Computed values

At the r²SCAN+U+rVV10 level, Sn2MnTlCl8 (P-1, no. 2) shows a V_zz(Sn) of -13.2 ×10²¹ V/m² and a Sn-site field-gradient asymmetry parameter of 0.64.